H/Si(001)-(2×1), band of the bend of GeH bonded to Ge and two Si (4 modes per cell) at the reacting site before the step BH3(g) + H* → BH2* + H2(g) (at a surface Ge atom next to Ge), slab model with a cell area of 2.4 nm² | r2SCAN+rVV10 (remark: not checked against measurements; this method's intensities are noisy on Si and Ge, and weak ones by twofold or more) | IR intensity per cell with the field normal to the surface 0.8 km/mol
perovskite SrTiO3 with 4 Sr replaced by Ca in a supercell of 8 formula units, one quasi-random cell, (001) film clamped to the lattice of SrRuO3, space group Pm, pseudocubic axes a ≤ b | LDA (remark: not checked against measurements; the perovskite cell's tilts and polarity may come from its cation order; for one orientation of the dopants) | average bond angle at anions shared by neighboring octahedra 159.8 degrees
elementary step CHNC* + * → HCN* + C* on Mo(111) | harmonic transition-state theory on rev-vdW-DF2 (remark: this method missed its lab check on barriers) | log10(k_f/s⁻¹) at 200 °C 2.9 | log10(k_f/s⁻¹) at 300 °C 4.6 | log10(k_f/s⁻¹) at 400 °C 5.9 | common logarithm of the rate constant of the back reaction in s⁻¹ per site, at 300 °C and unit coverages -1.4
WF2(ads) on W(110) | rev-vdW-DF2 (remark: this method missed its lab check) | energy of formation from W(s), HF(g) and H2(g) -1.94 eV